DFT results

Ce4Pt3GeIn2 (#38) / PET-OMat-S (machine-learned potential) / mean atomic volume 23.6 Å^3/atom